## RuF5 adsorbed on Ru(0001) precovered with 9.8 O per nm², 1.02 nm² cell
rev-vdW-DF2 results
remark: this method missed its lab check on clean surfaces
chemisorption or physisorption energy (negative if bound): -2.13 eV

## V_O defect in the interface region of HfSiO4 on Si(001), 0.4 Å into the amorphous HfSiO4 from interface 1, the upper (001) face of Si against HfSiO4, total charge +2, reaction: H in the O vacancy + H on a nearby anion → the vacancy + H2
HSE06 results
remark: one path at one site in one model; the reactants have a lower arrangement; not checked against measurements
activation barrier in the forward direction: 0.99 eV
ΔE = E_final − E_initial: 0.34 eV

## elementary step CCCHCHO* + * → CCCHCO* + H* on Ir(100)
harmonic transition-state theory on RPBE//rev-vdW-DF2 results
log10(k_1/s⁻¹), forward step, T = 200 °C: 10.5
log10(k_1/s⁻¹), forward step, T = 300 °C: 11.0
log10(k_1/s⁻¹), forward step, T = 400 °C: 11.4
300 °C reverse rate constant per site at unit coverages, log10(k/s⁻¹): 5.7

## amorphous SiO2 with 4.1 F/nm², ligand transfer F* + HI → I* + HF, which hands I to a top Si atom (originally bonded to 3 O and 1 F), A = 1.45 nm² per surface cell
r²SCAN+rVV10 results
remark: not checked against measurements; one patch of a glass that a learned potential made; the surface is metastable, as it has a lower form
initial-state adsorption energy E_ads (negative values indicate binding): -0.30 eV
reaction energy ΔE = E(separated products) − E(separated reactants): 0.81 eV
final-state energy before desorption, relative to the separated reactants: 0.59 eV
reaction energy of the product desorption step: 0.22 eV

## bare TiN(100), ordered monolayer of the thiol C7H8S (R-SH → RS* + ½ H2, R = benzyl)
optB88-vdW on rev-vdW-DF2 geometries results
remark: not checked against measurements; a small difference, which magnifies errors
energy change per molecule added on taking the packing density from 3.20 to 3.74 per nm² (negative if energy is released): -1.9 eV
energy change per molecule added on taking the packing density from 3.74 to 4.48 per nm² (negative if energy is released): -1.4 eV

## bond scission in adsorbed CH3CH(CH3)N yielding CH3C(CH3)N* + H* on the Ni/Si termination of NiSi(010) (Miller indices for b < a < c)
harmonic transition-state theory on RPBE//rev-vdW-DF2 results
log10(k_1/s⁻¹), forward step, T = 200 °C: 3.0
log10(k_1/s⁻¹), forward step, T = 300 °C: 4.8
log10(k_1/s⁻¹), forward step, T = 400 °C: 6.0
300 °C reverse rate constant per site at unit coverages, log10(k/s⁻¹): 3.6

## monoclinic HfO2 (P2_1/c, #14), S_O-Mg_Hf complex, charge +2, at a 3-fold site of O, C1 symmetry, local vibrational mode: the highest of 2, mainly a stretch of O-S
PBEsol at r²SCAN's lattice results
remark: its lab check passed, but had no case like this
harmonic wavenumber: 904 cm⁻¹

## zircon-type ZrSiO4, V_Zr-P_Si complex, charge 0, spin 1/2, about C1 symmetry, nucleus: Si with 4 O at 1.60 to 1.70 Å, 1.7 Å from the atom with the most spin
r²SCAN on HSE06 geometries results
remark: this charge is never the stable one; the isotropic part lacks core polarization
isotropic hyperfine constant a(²⁹Si): 34.2 MHz
²⁹Si anisotropic HFCC A_aniso (A∥ = A_iso + 2A_aniso): -0.89 MHz

## GaN(0001) with a 3:1 OH:H2O termination of the top-layer Ga atoms, reaction O-H* + AlMe3 → O-AlMe2* + CH4 (first ligand exchange), lateral cell area of 1.05 nm²
HSE06-D3(BJ)//r²SCAN+rVV10 results
remark: not checked against measurements; other bonds change too; the polar slab has an unscreened field
binding energy before reaction (negative if bound): -1.40 eV

## single adsorbed gold atom on (111)-oriented rhodium strained 1.5% in biaxial tension
transition-state theory on PBEsol results
remark: not checked against measurements
surface-diffusion hop rate per path, lowest-barrier direction, 25 °C: 4.3e+09 s⁻¹
surface-diffusion hop rate per path, lowest-barrier direction, 100 °C: 1.3e+10 s⁻¹
surface-diffusion hop rate per path, lowest-barrier direction, 250 °C: 4.8e+10 s⁻¹

## tetragonal (P4mm) PbZr0.5Ti0.5O3(001) sandwiched between short-circuited V(001) electrodes, 16 cation planes thick, ending in (Zr,Ti)O2 below and PbO above, ordered alloy, bcc V strained to fit the film, single domain, polarized toward the top interface
RPBE on r²SCAN+rVV10 geometries results
remark: not checked against measurements; the electrode is strained by up to 5.3%; a band edge is near the Fermi level in r2SCAN+rVV10, so carriers may spill into the film
out-of-plane electric field in the film (negative when opposite to the polarization): 1.3 MV/cm

## AlN(0001) with a 3:4 ratio of adsorbed F to top-layer Al, C atom (in C2H6In; bonded to 3 H and In, and to Al of the surface) of reacted InMe3 (split into C2H6In (on Al and F) and CH3 (on Al)), coverage 1.00 × 10¹⁴ cm⁻²
r²SCAN+rVV10 results
remark: the slab has an unscreened polarization field; other products may be lower
minimum C–H bond length: 1.09 Å
maximum bond distance r_max(C–H): 1.10 Å
interatomic distance between bonded C and In atoms: 2.15 Å
C–Al(surf) bond length: 2.35 Å
vertical position with respect to the top non-H surface atom prior to adsorption: 0.5 Å

## Ca adatom on a free-standing GaS monolayer containing a single top-layer S vacancy, at the highest point of the minimum-energy path through the sheet
r²SCAN+rVV10 results
ΔE_def(sheet): 3.87 eV

## clean AlN(11-20) surface, neutral Sc atom on Al's site, lateral cell size 1.07 nm²
rev-vdW-DF2//r²SCAN+rVV10 results
remark: r2SCAN+rVV10 missed its lab check
E_seg(5→1), negative when segregation is favoured: -1.21 eV
segregation energy from the fifth atomic layer to the second atomic layer (negative if favourable): -0.14 eV
third-layer segregation energy relative to the fifth layer, negative if favourable: -0.08 eV
segregation energy from the fifth atomic layer to the fourth atomic layer (negative if favourable): 0.03 eV

## amorphous Y2Si2O7, reaction Si-O + NH3 → Si-NH2 + H-O of one molecule with one Si-O bond, at one 1.64 Å bond picked as typical, with the attacked Si bonded to 4 O, and the leaving O to 2 Si and 1 Y at angles of 101° and 121° to the bond
r²SCAN+rVV10 results
remark: not checked against measurements; a learned potential made the glass; other bonds change too; the search is unsure in glasses with a metal; includes a lasting rearrangement of the glass
initial-state energy (molecule next to the bond) referenced to the free gas and the bare glass: 2.17 eV

## amorphous In-Ga-Zn-O (In:Ga:Zn = 4:1:1), In atom (with a share of the trapped electrons; neighbours O at 2.13, 2.19, 2.21 and 2.24 Å; nearest metal In at 2.87 Å; 4.19 Å from the defect) at interstitial H (charge -1; as a hydroxyl; nearest metals In at 2.5 Å, In at 2.5 Å, Zn at 2.5 Å, In at 2.8 Å and In at 3.0 Å)
r²SCAN ΔSCF results
remark: not checked against measurements; a learned potential made the glass; metals trap two of the electrons, and in HSE06 such forms are almost never as stable as charge +1; includes a lasting rearrangement of the glass; without the cell's charged background, about 0.2 eV higher per unit of positive charge
In 3d binding energy relative to the average for indium in the defect-free film: -0.04 eV

## clean W(110) surface, band of the C-H stretch of CH bonded to two C and W (the 2nd highest in wavenumber of 3 such; one mode per cell) at the reacting site after the step aniline → NHPh* + H* (aniline dissociates at a bond to H), A_cell = 1.1 nm²
rev-vdW-DF2 results
remark: not checked against measurements; the product may have lower forms
infrared band strength per cell for out-of-plane polarisation: 1.2 km/mol

## cubic GaAs, S_As-Ga_As complex, global-minimum configuration found for each charge state
HSE06 results
hydrostatic strain-induced shift in formation energy for charge state q = 0 at ΔV/V = -1.5%: 13 meV
hydrostatic strain-induced shift in formation energy for charge state q = 0 at ΔV/V = +1.5%: -17 meV
change in defect formation energy at -2% biaxial strain in the (001) plane, most favorable orientation, charge state 0: -74 meV
change in defect formation energy at +2% biaxial strain in the (001) plane, most favorable orientation, charge state 0: -85 meV
strain-induced shift in formation energy for the lowest-energy defect orientation, uniaxial stress along [110], -1% strain, q = 0: -37 meV
strain-induced shift in formation energy for the lowest-energy defect orientation, uniaxial stress along [110], +1% strain, q = 0: -31 meV

## Ga2O3 in the amorphous phase, O atom (neighbours Ga at 1.79 Å (which has 4 O), Ga at 1.88 Å (5 O), Ga at 1.99 Å (5 O); 1.44 Å from the defect) at an O vacancy (charge +2; the missing O was bonded to 3 Ga; nearest metals Ga at 1.6 Å, Ga at 2.1 Å, Ga at 2.2 Å, Ga at 3.1 Å and Ga at 3.3 Å)
r2SCAN results
remark: such values missed their lab check; a learned potential made the glass; includes a lasting rearrangement of the glass
¹⁷O NMR quadrupolar coupling parameter C_Q: 4.50 MHz
EFG asymmetry parameter η: 0.45

## tetragonal Al3Nb (I4/mmm, #139), bound B–vacancy pair, with the vacancy on the Nb site,, B adjacent to 4 Al and 1 Nb, including the cost of creating the vacancy, alpha-rhombohedral boron as B source, elemental reservoir for the removed Nb
RPBE on rescaled r²SCAN geometries results
remark: not checked against measurements; a site further from the vacancy may bind it more
solution energy without ZPE correction: 4.15 eV

## (0001) surface of InN, hydrogen-terminated away from the reaction site, reaction C2H5* + H* → C2H6(g) (recombinative desorption) at two neighbouring top atoms (In-C2H5 and In-H), three out of four top-layer atoms carry H, 1.30 nm² simulation cell
transition-state theory on r²SCAN+rVV10 results
remark: this method missed its lab check on barriers
log10 of the rate coefficient for crossing the barrier, in s⁻¹, at 400 °C: 0.4
log10 of the rate coefficient for crossing the barrier, in s⁻¹, at 550 °C: 2.8
log10 of the rate coefficient for crossing the barrier, in s⁻¹, at 700 °C: 4.4

## In2O3 in the amorphous phase, O atom (bonded to 4 In at 2.10 to 2.26 Å), melt-quench model no. 5, without defects
r²SCAN with semicore states results
remark: such values missed their lab check; a learned potential made the glass
¹⁷O NMR quadrupolar coupling parameter C_Q: -1.20 MHz

## hfac⁺ (rearranged) + GeCl3 + 2 e⁻ dissociative-ionization channel of e⁻ + GeCl3(hfac) in the gas phase, hfac: hexafluoroacetylacetonato
r²SCAN-D4//ωB97X-D3(BJ) results
remark: not checked against measurements
thermodynamic threshold (T = 0 K): 12.79 eV

## cubic diamond (C), Au_C defect, charge -1, spin 1, about C3v symmetry, nucleus: C with 4 C at 1.51 to 1.55 Å, 3.99 Å from the atom with the most spin, mean of 3 alike
HSE06 results
¹³C Fermi contact term a: 11.0 MHz
axial component b of the carbon-13 hyperfine tensor (A∥ = a + 2b): 1.20 MHz
atomic spin population (Voronoi partitioning): 0.019 electrons
net s-electron spin within the atom's projector augmented-wave sphere: 0.003 electrons
integrated p spin density inside the atomic PAW sphere: 0.011 electrons